Computed values

charge-compensated La-doped tetragonal Hf0.25Zr0.75O2 (P42/nmc) with La on 12.5% of cation sites and vacancies on 3.12% of O sites (stress-free, one quasi-random Zr21Hf7La4O62 cell) was studied in HSE06 (remark: not checked against measurements; the tetragonal cell is distorted, and is tetragonal only on average), where its ⟨ε∞⟩ equals 4.56.

Within r²SCAN+rVV10, tin-doped tetragonal-phase ZrO2 (P42/nmc), doping level 6.25% of cation sites (clamped to the polar phase's (111) plane at 0% biaxial strain, in its own lowest orientation, one quasi-random Zr30Sn2O64 cell) (remark: not checked against measurements) is found to have a ⟨ε∞⟩ of 5.06.